{"compound": "CuScCr₄S₈", "space_group": "F4̄3m", "method": "classical Monte Carlo in a field (on HSE06's couplings and r²SCAN's moments)", "volumetric ΔS_max magnitude (0–5 T) [mJ/(cm³ K)]": 32, "maximum magnetic entropy change for a field change of 5 T [J/(kg K)]": 8.7}
{"compound": "Bi₂NiMnO₆", "space_group": "R3", "method": "classical Monte Carlo in a field (on HSE06's couplings and r²SCAN+U's moments)", "volumetric ΔS_max magnitude (0–5 T) [mJ/(cm³ K)]": 29, "maximum magnetic entropy change for a field change of 5 T [J/(kg K)]": 3.3}